We ran DD-r2SCAN + one-dimensional multiphonon theory with HSE06 coupling on titanium-site cobalt (Co_Ti) in tetragonal STO (net magnetization 2 μB (q = +1), 1 μB (q = 0)) (remark: the same atoms are lower as another defect; the spin is unsure; depends on the cell's size; may include a distortion of the host itself; such values missed their lab check badly, and real capture can be far faster) and found that its direct MPE hole capture cross section at 300 K (initial charge 0) is 1.6e-15 cm².
We ran DD-r2SCAN + one-dimensional multiphonon theory with HSE06 coupling on Ge on Si's site next to Mg on Si's site in 4H-SiC (P63mc) (on the hexagonal site of Si and the quasi-cubic site of Si, net spin 2 μB at charge 0 and 1 μB at charge -1) (remark: the pair isn't bound at some charges; the carrier changes its orbital on the way; from an extrapolated curve; such values missed their lab check badly, and real capture can be far faster) and found that its direct MPE hole capture cross section at 300 K (initial charge -1) is 6.7e-15 cm².
When interstitial N in α-Al2O3 (R-3c) (net spin 1 μB at charge 0 and 0 μB at charge -1, in a metastable form at charge -1) is calculated with HSE06 + one-dimensional multiphonon theory (remark: such values missed their lab check badly, and real capture can be far faster), the electron trapping cross-section at 300 K, direct multiphonon mechanism, trap charge 0 before capture is 1.9e-23 cm², the electron trapping cross-section at 150 K, direct multiphonon mechanism, trap charge 0 before capture is 8.4e-24 cm², the electron trapping cross-section at 450 K, direct multiphonon mechanism, trap charge 0 before capture is 9.8e-23 cm², the direct multiphonon electron capture coefficient at 300 K for the defect in charge state 0 is 3.6e-16 cm³/s and the apparent activation energy for thermally activated electron capture, from σn(T) near 300 K, capture at charge 0 is 0.07 eV.
We ran r2SCAN + one-dimensional multiphonon theory with HSE06 coupling on indium-site magnesium (Mg_In) in bixbyite indium(III) oxide (6-fold O-coordinated In site, mean distance 2.19 Å, total magnetic moment 2 μB for q = +1 and 1 μB for q = 0) (remark: the same atoms are lower as another defect; one charge would lose its carrier to a band; the host also self-traps holes; from an extrapolated curve; such values missed their lab check badly, and real capture can be far faster) and found that its direct MPE hole capture cross section at 300 K (initial charge 0) is 1.4e-17 cm².
When aluminum-site arsenic (As_Al) in wurtzite aluminum nitride (P63mc, No. 186) (net magnetization 0 μB (q = +2), 1 μB (q = +1)) is calculated with r2SCAN + one-dimensional multiphonon theory with HSE06 coupling (remark: one charge is never the lowest (negative U); such values missed their lab check badly, and real capture can be far faster), the direct MPE hole capture cross section at 300 K (initial charge +1) is 8e-24 cm².
We ran HSE06 + one-dimensional multiphonon theory on gallium-site titanium (Ti_Ga) in CuAu-type InGaAs2 (net magnetization 0 μB (q = +1), 1 μB (q = 0)) (remark: other routes probably dominate; such values missed their lab check badly, and real capture can be far faster) and found that its electron trapping cross-section at 300 K, direct multiphonon mechanism, trap charge +1 before capture is 1e-17 cm², its electron trapping cross-section at 150 K, direct multiphonon mechanism, trap charge +1 before capture is 2.7e-18 cm², its electron trapping cross-section at 450 K, direct multiphonon mechanism, trap charge +1 before capture is 2.1e-17 cm², its direct multiphonon electron capture coefficient at 300 K for the defect in charge state +1 is 6.1e-10 cm³/s, its apparent activation energy for thermally activated electron capture, from σn(T) near 300 K, capture at charge +1 is 0.05 eV and its direct MPE hole capture cross section at 300 K (initial charge 0) is 6.3e-19 cm².
We ran HISS + one-dimensional multiphonon theory with HSE06 coupling on the vacancy–oxygen complex (V_Ga–O_As) in zinc-blende gallium arsenide (net magnetization 2 μB (q = 0), 1 μB (q = -1)) (remark: the carrier changes its orbital on the way; from an extrapolated curve; near or past the s-wave limit, so it only shows fast capture; such values missed their lab check badly, and real capture can be far faster) and found that its direct MPE hole capture cross section at 300 K (initial charge -1) is 1.6e-13 cm².
When the hydrogen–tin complex (H_i–Sn_Ga) in wurtzite gallium nitride (P63mc, No. 186) (N↑ − N↓ equivalent to 1 μB at q = +1 and 0 μB at q = 0, higher-lying local minimum at q = +1) is calculated with HSE06 + one-dimensional multiphonon theory (remark: one charge is never the lowest (negative U); such values missed their lab check badly, and real capture can be far faster), the direct MPE hole capture cross section at 300 K (initial charge 0) is 4.1e-16 cm², the direct MPE hole capture cross section at 150 K (initial charge 0) is 4.8e-16 cm², the direct MPE hole capture cross section at 450 K (initial charge 0) is 4e-16 cm², the direct multiphonon hole capture coefficient at 300 K for the defect in charge state 0 is 4.1e-09 cm³/s and the Ea(σp) near 300 K, q = 0 before capture is 0.00 eV.
When lanthanum-site nickel (Ni_La) in A-type lanthana (net magnetization 6 μB (q = +3), 5 μB (q = +2)) is calculated with DD-r2SCAN + one-dimensional multiphonon theory with HSE06 coupling (remark: the same atoms are lower as another defect; the spin is unsure; the host also self-traps holes; such values missed their lab check badly, and real capture can be far faster), the direct MPE hole capture cross section at 300 K (initial charge +2) is 2.6e-18 cm².
We ran HSE06 + one-dimensional multiphonon theory on magnesium-site chromium (Cr_Mg) in rock-salt magnesium oxide (net magnetization 2 μB (q = +2), 3 μB (q = +1)) (remark: other routes probably dominate; such values missed their lab check badly, and real capture can be far faster) and found that its direct MPE hole capture cross section at 300 K (initial charge +1) is 2.6e-23 cm², its direct MPE hole capture cross section at 150 K (initial charge +1) is 3e-24 cm², its direct MPE hole capture cross section at 450 K (initial charge +1) is 7.9e-23 cm², its direct multiphonon hole capture coefficient at 300 K for the defect in charge state +1 is 2e-16 cm³/s and its Ea(σp) near 300 K, q = +1 before capture is 0.07 eV.
We ran r2SCAN + one-dimensional multiphonon theory with HSE06 coupling on silicon-site boron (B_Si) in sinoite (disilicon dinitride oxide) (net magnetization 1 μB (q = 0), 0 μB (q = -1)) (remark: from an extrapolated curve; near or past the s-wave limit, so it only shows fast capture; depends on where the coupling is taken; such values missed their lab check badly, and real capture can be far faster) and found that its direct MPE hole capture cross section at 300 K (initial charge -1) is 4.4e-12 cm².
When the lithium–sulfur complex (Li_i–S_O) in alpha-quartz silica (P3221, No. 154) (net magnetization 1 μB (q = 0), 0 μB (q = -1)) is calculated with DD-r2SCAN + one-dimensional multiphonon theory with HSE06 coupling (remark: one charge is never the lowest (negative U); depends on where the coupling is taken; such values missed their lab check badly, and real capture can be far faster), the electron trapping cross-section at 300 K, direct multiphonon mechanism, trap charge 0 before capture is 4e-17 cm².